First-principles data

Q: What does Boltzmann equation in r2SCAN give for BeGeAsP (space group Cc, No. 9)?
A: The off-diagonal fraction κOD/κL at 300 K (BTE, r2SCAN) is 0.10 %, the κL,max/κL,min at 300 K (r2SCAN, BTE) is 1.10, the minimum principal component of κph(300 K) from the BTE at the r²SCAN level is 46.07 W m-1 K-1, the average frequency-normalised phonon linewidth at 300 K (Boltzmann transport, r2SCAN) is 0.29 % and the r2SCAN BTE lattice thermal conductivity at 300 K, averaged over x, y and z is 47.66 W m-1 K-1.

Task: estimate the hybrid DFT (HSE06) result for Sc2TeS2 (space group Immm, No. 71).
Answer: magnetic moment 0.0 μB/atom

Q: What does hybrid DFT (HSE06) give for CrVO4-type VPO4 (remark: without scattering by spins)?
A: The aa component of the lattice thermal conductivity tensor at 300 K (phonon Boltzmann equation, DFT-HSE06) is 25.31 W m-1 K-1, the HSE06-BTE κl ∥ b at 300 K is 19.58 W m-1 K-1, the component of the lattice thermal conductivity tensor along c at 300 K (DFT-HSE06, BTE) is 18.94 W m-1 K-1, the directionally averaged lattice thermal conductivity κL of the isotopically pure crystal at 300 K from the HSE06 phonon BTE is 21.30 W m-1 K-1 and the κph at 300 K along the most thermally conductive direction, from the BTE at the HSE06 level is 25.31 W m-1 K-1.

Task: estimate the DFT (r2SCAN) result for Cu2HgGeSe2S2 (space group C2).
Answer: λ (r2SCAN, 0.1 holes/atom) 0.29, logarithmic average frequency of the Eliashberg function α²F(ω) from r2SCAN with 0.1 doped holes per atom 11.3 meV, superconducting critical temperature Tc at a hole doping of 0.1 per atom (anisotropic theory, r2SCAN) 0.0 K and r2SCAN-calculated critical temperature for superconductivity at a hole doping level of 0.1 per atom 0.0 K

Q: What does r2SCAN+rVV10 give for wurtzite InP (space group P63mc)?
A: The max. principal κL (300 K, BTE, r2SCAN) is 60.48 W m-1 K-1.

Q: What does DFT (r2SCAN) give for half-Heusler ZrPdSn?
A: The formation energy from the elements is -0.9 eV atom⁻¹.

Task: estimate the DFT (r2SCAN) result for Cu2Ta4O11 (space group C2/c, No. 15).
Answer: shear modulus G 44 GPa and elastic modulus (E) 124 GPa

Q: What does hybrid DFT (HSE06) give for monoclinic AlNbO4 (space group C2/m)?
A: The calculated energy gap is 5.1 eV.

Q: What does Meep, on r2SCAN give for SrPd3Bi2 (space group C2/m, No. 12)?
A: The dense-line contrast of the mask is 95.2 % and the best focus (BF) difference between two pitches on the photomask is 8.2 nm.

Task: estimate the DFT (r2SCAN) result for Fe4Ni (space group R-3m).
Answer: mean imaginary relative permittivity ε″ due to interband transitions in the 800–2500 nm range 26.5, mean absorption cross section per unit volume of a small sphere in water at wavelengths from 700 to 1350 nm 4.8 μm² per μm³ and mean absorption cross section per unit volume of a small sphere in water at wavelengths from 400 to 700 nm 16.7 μm² per μm³

Task: estimate the r2SCAN+rVV10 result for Nb2Ru6B (space group Fm-3m, No. 225).
Answer: a-axis plasma energy ħω_p 4.93 eV, ωp (E ∥ b) 4.93 eV, plasma frequency along the c axis 4.93 eV and ωp (maximum over directions) 4.93 eV

Task: estimate the r2SCAN+rVV10 result for a (116)-oriented surface of ThOs2Ge2 (space group I4/mmm, No. 139).
Answer: work function 4.1 eV

Q: What does r2SCAN+DMFT at 600 K with a fixed double counting, paramagnetic, with an assumed rate for phonons give for Mn3Fe3Ga2 (space group Pmmm, No. 47)?
A: The dc resistivity ρ at T = 600 K (DMFT) is 142 μΩ-cm and the DMFT Seebeck coefficient at 600 K is -0.4 uV/K.

Task: estimate the DFT (r2SCAN) result for BiIrTe (space group P213, No. 198).
Answer: max. principal κL (300 K, BTE, r2SCAN) 12.17 W m-1 K-1

Q: What does r2SCAN+U give for ScCrSbO6 (space group Cc, No. 9)?
A: The MFP above which phonons contribute half of κL at 300 K from the Boltzmann transport equation with r²SCAN+U is 51.4 nm and the four-phonon contribution to the total scattering rate of heat-carrying phonons at 300 K (BTE, r2SCAN+U) is 2.8 %.

Q: What does r2SCAN with independent particles and HSE06's gap, where absorption reaches 1 per μm give for CsMnH3 (space group P63/mmc, No. 194) (remark: by direct transitions alone, 0.28 eV above the indirect gap)?
A: The photon energy at which the absorption coefficient reaches 1 μm⁻¹ is 2.92 eV.

Q: What does DFT (r2SCAN) give for ε-Fe2N-type W2C?
A: The mass density is 16.85 g cm⁻³, the energy relative to competing phases is 127 meV atom⁻¹, the cohesive energy (E_coh) is 7.84 eV atom⁻¹ and the density of states at the Fermi energy is 0.54 per eV per atom.
In experiments on W2C (hexagonal), the density is 17.34 g/cm³ (theoretical density) and the cohesive energy is 8.44 eV per atom (atomization energy from thermochemical data at 298 K).

Task: estimate the r2SCAN0 result for Ba2CuScO4 (space group P4/mmm, No. 123).
Answer: calculated minimum direct band gap 4.53 eV, mass density 5.52 g cm⁻³ and energy relative to competing phases -49 meV atom⁻¹

Q: What does r2SCAN+rVV10 give for Ag2GaTe3 (space group Imm2, No. 44)?
A: The bulk modulus K is 47 GPa.

Q: What does DFT (r2SCAN) give for Mg5VO6 (space group C2/m, No. 12) (temperature: 300)?
A: The four-phonon (4ph) share of scattering among the phonons responsible for heat transport at 300 K from the Peierls–Boltzmann equation in r2SCAN is 6.6 % and the phonon MFP at 50% of cumulative κL at 300 K from the Boltzmann transport equation with r2SCAN is 55.8 nm.

Task: estimate the DFT (r2SCAN) result for a (10-10)-oriented surface of Ca4SiO6 (space group R-3c, No. 167).
Answer: specific surface energy 1.1 J/m^2

Q: What does DFT (r2SCAN) give for Ce2PtGa (space group Amm2, No. 38)?
A: The magnetic moment is 0.0 μB/atom.

Q: What does DFT (r2SCAN) give for TiTaSbO6 (space group P-1, No. 2)?
A: The mass density is 6.71 g cm⁻³, the energy relative to competing phases is 8 meV atom⁻¹ and the cohesive energy (E_coh) is 6.30 eV atom⁻¹.

Task: estimate the DFT (r2SCAN) result for BiTiO4 (space group P-1, No. 2).
Answer: formation energy from the elements -2.2 eV atom⁻¹

Q: What does DD-r2SCANH with spin-orbit coupling give for Cs2Zn3S4 (space group Ibam, No. 72)?
A: The excess of the smallest direct bandgap over the fundamental bandgap at the DD-r2SCANH level is 0.00 eV.

Task: estimate the DFT (r2SCAN) result for AgCdGaTe3 (space group Cc, No. 9).
Answer: bulk modulus K 43 GPa

Task: estimate the DFT (r2SCAN) result for Na2ZnGe3 (space group Cm, No. 8).
Answer: formation energy from the elements -0.1 eV atom⁻¹

Task: estimate the hybrid DFT (HSE06) result for SrMg3GeN4 (space group I41/a, No. 88).
Answer: calculated minimum direct band gap 3.58 eV, calculated Eg^SOC 3.46 eV, mass density 4.10 g cm⁻³ and energy relative to competing phases -55 meV atom⁻¹

Task: estimate the DFT (r2SCAN) result for Ca5Ag2Bi (space group I4/mcm, No. 140).
Answer: formation energy from the elements -0.5 eV atom⁻¹

Task: estimate the G0W0@r2SCAN (with r2SCAN's spin-orbit coupling added) result for wurtzite CdSe (space group P63mc).
Answer: calculated spin-orbit-corrected G0W0 minimum direct gap 1.71 eV and calculated difference between the direct and fundamental band gaps (G0W0+SOC) 0.00 eV

Q: What does DFT (r2SCAN) give for Na2MgTl (space group F-43m, No. 216)?
A: The bulk modulus K is 22 GPa.

Q: What does r2SCAN+rVV10 give for a (113)-oriented surface of Pb2IClF2 (space group P4mm, No. 99)?
A: The specific surface energy is 0.4 J/m^2.